Computed values

Crystal	Space group	System	Method	Result
CrPt₂Cd	P4/mmm, No. 123	uniaxial [110] strain of +1.2%	PBEsol+DMFT	theoretical VBM–CBM gap 0.00 eV
CaCrRh₂	P4/mmm, No. 123	under an applied pressure of 12 GPa	PBEsol+SOC	net magnetic moment μ 0.47 μB/atom